First-principles data

PBEsol+SOC run on Ti2PdAgAl2 (P-6m2) (remark: doubtful: it includes the strain energy of another functional's geometry) finished: ΔEf = -0.4 eV atom⁻¹